(110) Li₄Al₃Ge₃O₁₂Br surface [P4̄3n], half a layer of AlGe termination above 2 O, from the bulk band edges by r2SCAN → conduction band minimum below the vacuum level 2.82 eV
zinc-blende ZnS, migration of the K interstitial, +1 charge state by HSE06 (remark: The lowest form's or the saddle's largest moves, in the smaller cell and then in HSE06, add up to over 0.8 Å, so HSE06's value is less sure; this method missed its lab check) → barrier to long-range migration in 3D 0.26 eV